Computed values

intermetallic Y$_2$Rh$_2$Bi (#127)
functional: r²SCAN
calculated E$_g$ (with SOC): 0.00 eV

rubidium thallium cerium selenide (Rb$_2$TlCeSe$_4$) (#10)
functional: r2SCAN+rVV10
volume: 32 Å³ per atom